First-principles data

| Compound | System | Theory | Remark | Result |
|---|---|---|---|---|
| clean RuO2(110) surface | ordered monolayer of the amine C4H11N (R-NH2 → RNH2*, R = butyl), 5.1 molecules per nm², 2 per cell | optB88-vdW on rev-vdW-DF2 geometries | not checked against measurements; r2SCAN+rVV10's magnetism here may be an artefact; without spin, though the layer may be magnetic | reaction energy per molecule relative to the uncoated surface and gas-phase molecules (negative = favorable) -1.86 eV |
| adsorbate-free Pt(111) surface | ordered monolayer of the carboxylic acid C7H5F9O2 (R-COOH → RCOO* + ½ H2, R = 1H,1H,2H,2H-perfluorohexyl), 3 molecules per nm², 1 per cell | rev-vdW-DF2 | not checked against measurements | reaction energy per molecule relative to the uncoated surface and gas-phase molecules (negative = favorable) -0.67 eV; reaction energy per unit area relative to the uncoated surface and gas-phase molecules (negative = favorable) -2.0 eV/nm²; bare-surface work function Φ0 5.98 eV |
| adsorbate-free Rh(111) surface | ordered monolayer of the alkyne C14H26 (R-C≡CH → RCC* + ½ H2, R = dodecyl), 4.02 molecules per nm², 1 per cell | BEEF-vdW on rev-vdW-DF2 geometries | not checked against measurements | reaction energy per molecule relative to the uncoated surface and gas-phase molecules (negative = favorable) -2.23 eV; bare-surface work function Φ0 5.36 eV |
| bare Ti(0001) | ordered monolayer of the amine C4H11N (R-NH2 → RNH2*, R = butyl), 4.49 molecules per nm², 1 per cell | BEEF-vdW on rev-vdW-DF2 geometries | not checked against measurements; r2SCAN+rVV10's magnetism here may be an artefact; without spin, though the layer may be magnetic | reaction energy per molecule relative to the uncoated surface and gas-phase molecules (negative = favorable) -1.14 eV |
| α-quartz SiO2(10-10) with 7.6 vicinal silanols per nm² | ordered monolayer of the aminosilane C16H37NSi (O-H* + R-SiMe2(NMe2) → O-SiMe2R* + HNMe2, R = dodecyl), 2.55 molecules per nm², 2 per cell | rev-vdW-DF2 | not checked against measurements | reaction energy per molecule relative to the uncoated surface and gas-phase molecules (negative = favorable) -1.41 eV; reaction energy per unit area relative to the uncoated surface and gas-phase molecules (negative = favorable) -3.6 eV/nm² |
| adsorbate-free Ta(110) surface | ordered monolayer of the phosphonic acid C18H39O3P (R-PO(OH)2 → RPO3* + H2, R = octadecyl), 5.21 molecules per nm², 2 per cell | r2SCAN+rVV10 on rev-vdW-DF2 geometries | not checked against measurements | reaction energy per molecule relative to the uncoated surface and gas-phase molecules (negative = favorable) -5.43 eV; bare-surface work function Φ0 5.02 eV |
| bare hexagonal La2O3(0001) | ordered monolayer of the phosphonic acid C8H19O3P (R-PO(OH)2 → RPO3H* + H*, R = octyl, H* on a surface anion), 3.74 molecules per nm², 2 per cell | optB88-vdW on rev-vdW-DF2 geometries | not checked against measurements; protons moved, so the layer isn't quite the equation's product; includes a rearrangement of the surface | reaction energy per molecule relative to the uncoated surface and gas-phase molecules (negative = favorable) -4.49 eV |
| bare Al(111) | ordered monolayer of the carboxylic acid C7H5F9O2 (R-COOH → RCOO* + ½ H2, R = 1H,1H,2H,2H-perfluorohexyl), 2.42 molecules per nm², 1 per cell | rev-vdW-DF2 | not checked against measurements; a thicker slab binds a little more weakly | reaction energy per molecule relative to the uncoated surface and gas-phase molecules (negative = favorable) -2.19 eV; reaction energy per unit area relative to the uncoated surface and gas-phase molecules (negative = favorable) -5.3 eV/nm² |
| clean AlN(10-10) surface | ordered monolayer of the phosphonic acid C11H25O4P (R-PO(OH)2 → RPO3H* + H*, R = 11-hydroxyundecyl, H* on a surface anion), 3.24 molecules per nm², 1 per cell | optB88-vdW on rev-vdW-DF2 geometries | not checked against measurements; protons moved, so the layer isn't quite the equation's product | reaction energy per molecule relative to the uncoated surface and gas-phase molecules (negative = favorable) -7.90 eV |
| bare Nb(110) | ordered monolayer of the amine C4H11N (R-NH2 → RNH2*, R = butyl), 4.34 molecules per nm², 1 per cell | optB88-vdW on rev-vdW-DF2 geometries | not checked against measurements | reaction energy per molecule relative to the uncoated surface and gas-phase molecules (negative = favorable) -1.34 eV |
| clean MgO(100) surface | ordered monolayer of the phosphonic acid C12H27O3P (R-PO(OH)2 → RPO3H* + H*, R = dodecyl, H* on a surface anion), 3.25 molecules per nm², 2 per cell | BEEF-vdW on rev-vdW-DF2 geometries | not checked against measurements | reaction energy per molecule relative to the uncoated surface and gas-phase molecules (negative = favorable) -2.70 eV |
| clean RuAl(110) surface | ordered monolayer of the thiol C11H22S (R-SH → RS* + ½ H2, R = undec-10-enyl), 3.19 molecules per nm², 2 per cell | optB88-vdW on rev-vdW-DF2 geometries | not checked against measurements; r2SCAN+rVV10's magnetism here may be an artefact | reaction energy per molecule relative to the uncoated surface and gas-phase molecules (negative = favorable) -3.11 eV |
| Si(111):H (1 H per topmost Si) | ordered monolayer of the alkene C9H10 (Si-H* + R-CH=CH2 → Si-CH2CH2R*, R = benzyl), 3.13 molecules per nm², 2 per cell | rev-vdW-DF2 | not checked against measurements | reaction energy per molecule relative to the uncoated surface and gas-phase molecules (negative = favorable) -1.80 eV; reaction energy per unit area relative to the uncoated surface and gas-phase molecules (negative = favorable) -5.6 eV/nm² |
| clean TiC(100) surface | ordered monolayer of the carboxylic acid C13H26O2 (R-COOH → RCOO* + ½ H2, R = dodecyl), 5.36 molecules per nm², 1 per cell | r2SCAN+rVV10 on rev-vdW-DF2 geometries | not checked against measurements | reaction energy per molecule relative to the uncoated surface and gas-phase molecules (negative = favorable) -1.94 eV; bare-surface work function Φ0 4.54 eV |
| adsorbate-free Pd(111) surface | ordered monolayer of the carboxylic acid C19H38O2 (R-COOH → RCOO* + ½ H2, R = octadecyl), 3.81 molecules per nm², 1 per cell | BEEF-vdW on rev-vdW-DF2 geometries | not checked against measurements; r2SCAN+rVV10's magnetism here may be an artefact | reaction energy per molecule relative to the uncoated surface and gas-phase molecules (negative = favorable) -1.22 eV; bare-surface work function Φ0 5.46 eV |
| bare ZrN(100) | ordered monolayer of the amine C6H7N (R-NH2 → RNH2*, R = phenyl), 3.82 molecules per nm², 2 per cell | optB88-vdW on rev-vdW-DF2 geometries | not checked against measurements | reaction energy per molecule relative to the uncoated surface and gas-phase molecules (negative = favorable) -1.40 eV |